Calculated properties

r²SCAN+D3(BJ)-ATM run on SrGaAlTe2S2 [Pnc2, #30] finished: formation energy = -1.22 eV per atom
MS1 run on Ca2Ta2O7 [Fd-3m] finished: formation energy = -3.12 eV per atom